DFT results

Task: estimate the DFT-PBE result for Si4 Ta1 W1(100) (C2/m) (12.0 Å thick film).
Answer: mean density of states in a window of roughly ±0.2 eV centred on EF 0.490 states/eV per atom

Task: estimate the DFT-r2SCAN result for silver at the indium position (Ag(In)) in In1 Pd1 (Pm-3m) (1 of 16 replaced).
Answer: mean density of states in a window of roughly ±0.4 eV centred on EF 0.313 states/eV per atom

Task: estimate the MACE-MPA-0 (machine-learned potential) result for Bi2 Mg1 Ni2 Ti1(11-20) (R3m) (8.6 Å thick film).
Answer: surface energy σ 0.82 J/m2

Task: estimate the DFT-r2SCAN result for Mo1 N4 Nb2 Ti1(11-20) (P-6m2) (4.4 Å thick film) (remark: doubtful: it includes the strain energy of another functional's geometry).
Answer: surface energy σ 2.56 J/m2

Q: What does DFT (LDA) give for norsethite BaMgC2O6(11-20) (R-3m) (7.5 Å thick film) (remark: doubtful: it includes the strain energy of another functional's geometry)?
A: The surface energy σ is 1.03 J/m2.

Q: What does DFT-PBE give for W (Im-3m)?
A: The mean density of states in a window of roughly ±0.4 eV centred on EF is 0.480 states/eV per atom.

Q: What does DFT-PBEsol give for the (11-20) surface of TiNbC (P3m1) (6.1 Å film)?
A: The surface energy σ is 3.07 J/m2.

Task: estimate the DFT (LDA) result for a sheet of GeBi2Se2Te2 (R3m) (2 layers).
Answer: computed band gap 0.00 eV

Task: estimate the MACE-MPA-0 (machine-learned potential) result for Hf1 S4 Sn1 (Pc).
Answer: VRH shear modulus G 31.02 GPa, Hill Young's modulus EH 82.03 GPa, Poisson's ratio (Voigt–Reuss–Hill average) 0.322, longitudinal acoustic velocity (polycrystalline average) 4.544 km/s, aggregate shear-wave velocity VS 2.326 km/s and Debye temperature (elastic) 283.3 K

Task: estimate the DFT-PBE result for ordered Zr0.5Ti0.5Cu(110) (P4/mmm) (6.7 Å thick film).
Answer: average nearest-neighbor distance 2.632 Å, vertical distance between the film's topmost and bottommost nuclei 4.503 Å and smallest interatomic separation 2.528 Å

Q: What does rVV10 give for a neutral aluminum vacancy (V(Al)) in Al2 Mg3 N4 (C2/c) (supercell size: 36 atoms)?
A: The total magnetization of the cell is 2.926 μ_B and the maximum spin magnetic moment on a single atom is 0.275 μ_B.

Task: estimate the r²SCAN+rVV10 result for Re1 S4 Sn1 (P-6m2).
Answer: mean density of states in a window of roughly ±0.4 eV centred on EF 0.310 states/eV per atom

Task: estimate the DFT-r2SCAN result for a neutral gallium vacancy (V(Ga)) (next to 1 As and 3 Sb) in Al2 As2 Ga3 Sb3 (Cm) (30-atom cell, chemical potentials of the pure elements) (remark: doubtful).
Answer: ΔEf 2.35 eV

Task: estimate the DFT-PBEsol result for the (11-20) surface of Ga2AlP3 (P3m1) (3.9 Å film).
Answer: electron affinity (EA) 3.84 eV

Task: estimate the DFT-r2SCAN result for a neutral O interstitial in NbMoN2 (P3m1) (32-atom cell, from the pure elements) (remark: doubtful: it includes the strain energy of another functional's geometry).
Answer: ΔEf 3.60 eV

Q: What does DFT-PBEsol give for Sc substituting for Ca (site 1 of 2) in Ca3MnO4 (C2/m) (under +0.5% of biaxial strain in the (010) plane ({110} on the underlying cubic axes), 8.33% Sc)?
A: The lattice constant a is 10.98 Å, the lattice constant b is 3.270 Å, the c is 5.771 Å, the average bond length at the dopant site (6 nearest neighbors) is 2.193 Å and the volume change per atom is -1.017 %.

Q: What does DFT (LDA) give for Co1 Ni2 Si6 (P-3m1)?
A: The mean density of states in a window of roughly ±0.4 eV centred on EF is 0.213 states/eV per atom.

Q: What does PW91 give for Ge1 Mg1 O6 Sn1 Zn1 (R3)?
A: The computed width of the largest electronic gap close to EF is 2.426 eV and the computed ε(lowest unoccupied) − ε(highest occupied) is 2.426 eV.

Q: What does DFT-PBE give for ordered Mg0.5Zn0.5O(010) (C2/m) (7.6 Å thick film)?
A: The electron affinity (EA) is 4.02 eV.

Q: What does DFT-PBE give for Pt1 Si1 Sr1(001) (P213) (9.8 Å thick film)?
A: The vacuum work function is 3.34 eV.

Task: estimate the DFT-PBE result for C1 N1 Zr4(010) (Cmmm) (3.8 Å thick film).
Answer: mean density of states in a window of roughly ±0.2 eV centred on EF 0.948 states/eV per atom

Q: What does DFT-r2SCAN give for the (110) surface of CuTlSe2 (I-42d) (4.1 Å film)?
A: The ionization energy is 4.99 eV.

Task: estimate the DFT-PBEsol result for a neutral In interstitial in In3AsSb2 (Imm2) (under -0.75% of biaxial strain in the (100) plane ({110} on the underlying cubic axes), 30-atom cell).
Answer: maximum change in position of a host atom 0.317 Å

Q: What does MACE-MPA-0 (machine-learned potential) give for nitrogen at the carbon position (N(C)) (next to 4 Ta and 2 Zr) in C5 Ta4 Zr1 (I4/m) (1 of 15 replaced)?
A: The substitution energy E_sub is -1.18 eV.